Simulation summary

Compound	Space group	Case	Theory	Remark	Result
LiScZr2O6	C2/m	-	MACE-MPA-0 (machine-learned potential)	-	cell volume per atom 15 Å³/atom
RbYCdN2	P222	ε_biax = +1.2% in the (100) plane	GGA-PBEsol	-	energy relative to the unstrained structure 1.862 meV/atom; mean biaxial stress (tension positive) 1.082 GPa
HfZrO4	P-4m2	-1.6% biaxial strain in the (001) plane	GGA-PBE	-	unit-cell edge length a 3.548 Å; lattice parameter c 5.294 Å; crystal density 8.316 g cm⁻³; ⟨dNN⟩ 2.056 Å; minimum first-shell coordination distance d_min of Hf 2.050 Å; maximum distance from Hf to its first-shell neighbors 2.050 Å
ordered MoS1.25Se0.75	Pm	biaxially strained by -2.4% in the (001) plane, cell otherwise fixed	GFN1-xTB (tight binding)	doubtful: it relaxed to a cell whose proportions differ from the given one's by over 8%	energy relative to the unstrained structure 12.31 meV/atom; mean biaxial stress (tension positive) -4.593 GPa
Sc3BTl	Pm-3m	-	DFT-LDA	-	K0 86 GPa
Li2TaSbO6	R-3	-	PET-OMat-S (machine-learned potential)	without LO-TO splitting	top zone-centre optical mode 831 cm⁻¹
SnSi3	Cmcm	on the lattice of GeSi3	r²SCAN	-	⟨dNN⟩ 2.312 Å; mean distance d_avg of the 4 nearest atoms from the Sn site 2.477 Å
YScO3	R-3c	-	GGA-PBE	-	electron effective mass 0.67 m_0